First-principles data

Calculations on a nanosheet of Si2Te with rVV10 yield a CBM depth below vacuum of 4.0 eV.
With HLE17, we obtain for cubic CsBH4 (001) [F-43m] (7.2 Å film) a CBM depth below vacuum of 1.1 eV.